Computed values

According to r²SCAN, Ni3Zn2Al8 (No. 65) has a mean interband ε″ (800–2500 nm) of 34.
According to r²SCAN, Hf3As (No. 15) has a mean interband ε″ (800–2500 nm) of 38.
At the r²SCAN level, Y2Ag2Ga3 (No. 63) shows a mean interband ε″ (800–2500 nm) of 30.
According to r²SCAN, Rh4Cu5 (No. 139) has a mean interband ε″ (800–2500 nm) of 72.
According to r²SCAN, Ba2Zn3Ge5 (No. 72) has a mean interband ε″ (800–2500 nm) of 32.
At the r²SCAN level, SrCu2P4 (No. 70) shows a mean interband ε″ (800–2500 nm) of 6.0.
According to r²SCAN, LiPd2Au5 (No. 139) has a mean interband ε″ (800–2500 nm) of 23.
At the r²SCAN level, Hf4AuAl3 (No. 25) shows a mean interband ε″ (800–2500 nm) of 27.
At the r²SCAN level, PdCu5Au2 (No. 139) shows a mean interband ε″ (800–2500 nm) of 27.
According to r²SCAN, HfZr2Rh5 (No. 55) has a mean interband ε″ (800–2500 nm) of 39.
At the r²SCAN level, Ba3Pd9SbP2 (P-3m1) shows a mean interband ε″ (800–2500 nm) of 23.
At the r²SCAN level, Sc3RuAl2 (No. 123) shows a mean interband ε″ (800–2500 nm) of 18.
At the r²SCAN level, SrNiPdP2 (No. 119) shows a mean interband ε″ (800–2500 nm) of 16.
According to r²SCAN, PdPtAg2 (No. 160) has a mean interband ε″ (800–2500 nm) of 22.
According to r²SCAN, Hf2NiPdCu2Ga2 (No. 115) has a mean interband ε″ (800–2500 nm) of 27.
At the r2SCAN+rVV10 level, La2Pt2Te (No. 139) shows a mean interband ε″ (800–2500 nm) of 14.
According to r²SCAN, Ca6Ni2Au (No. 71) has a mean interband ε″ (800–2500 nm) of 36.
At the r²SCAN level, Zr5Si2Bi2 (No. 64) shows a mean interband ε″ (800–2500 nm) of 37.
At the r²SCAN level, NbCo2Cu (P4/mmm) shows a mean interband ε″ (800–2500 nm) of 40.
At the r²SCAN level, YPtSi2 (No. 71) shows a mean interband ε″ (800–2500 nm) of 21.
According to r²SCAN, Sc6MgNi5 (No. 65) has a mean interband ε″ (800–2500 nm) of 25.
According to r²SCAN, ordered Hf1.5Ti0.5Rh (No. 99) has a mean interband ε″ (800–2500 nm) of 36.
At the r²SCAN level, Ti4AuSiN2 (No. 187) shows a mean interband ε″ (800–2500 nm) of 49.
At the r²SCAN level, YCu5Au7 (No. 44) shows a mean interband ε″ (800–2500 nm) of 57.
According to r²SCAN, ScTi2PtN (No. 140) has a mean interband ε″ (800–2500 nm) of 30.
At the r²SCAN level, RhPdGe2 (No. 31) shows a mean interband ε″ (800–2500 nm) of 17.
According to r²SCAN, Y6CuZn5 (Cmmm) has a mean interband ε″ (800–2500 nm) of 16.
At the r²SCAN level, CaRu2Ga3 (P6/mmm) shows a mean interband ε″ (800–2500 nm) of 27.
According to r²SCAN, AcRuSiH (No. 129) has a mean interband ε″ (800–2500 nm) of 19.
According to r²SCAN, Rh2Ir3Cu (No. 15) has a mean interband ε″ (800–2500 nm) of 117.
According to r²SCAN, ZrVSi (No. 139) has a mean interband ε″ (800–2500 nm) of 32.
At the r²SCAN level, La2Pt4AgAs3 (P-4m2) shows a mean interband ε″ (800–2500 nm) of 25.